[HSE06 hybrid DFT] ZnO, Cr_Zn, charge +2, spin 1, about C3v symmetry, nucleus: Zn with 4 O at 1.93 to 2.13 Å, 3.27 Å from the atom with the most spin, mean of 3 alike (remark: the isotropic part lacks core polarization): smallest-magnitude principal value of the ⁶⁷Zn hyperfine tensor = 1.64 MHz, intermediate-magnitude principal value of the ⁶⁷Zn hyperfine tensor = 1.66 MHz, principal component of A(⁶⁷Zn) with the largest absolute value = 2.42 MHz
[HSE06 hybrid DFT] monoclinic InGaZnO4 (P2/m, monoclinic), Si_Ga-Va_In pair, Ga and Zn ordered in rows, charge -1, spin 1/2, on the In site with 6 O at a mean 2.19 Å, about C1 symmetry, nucleus: Zn with 5 O at 1.96 to 2.18 Å, 2.02 Å from the atom with the most spin (remark: the isotropic part lacks core polarization): smallest-magnitude principal value of the ⁶⁷Zn hyperfine tensor = -15.8 MHz, intermediate-magnitude principal value of the ⁶⁷Zn hyperfine tensor = -21.6 MHz, principal component of A(⁶⁷Zn) with the largest absolute value = -22.1 MHz
[HSE06 hybrid DFT] Si, Ga_Si-Zn_Si pair, charge 0, spin 1/2, about Cs symmetry, nucleus: Zn with 3 Si at 2.32 to 2.40 Å, part of the defect, 2.39 Å from the atom with the most spin (remark: probably depends on the cell's size; the isotropic part lacks core polarization): smallest-magnitude principal value of the ⁶⁷Zn hyperfine tensor = -1.72 MHz, intermediate-magnitude principal value of the ⁶⁷Zn hyperfine tensor = -27.1 MHz, principal component of A(⁶⁷Zn) with the largest absolute value = -31.5 MHz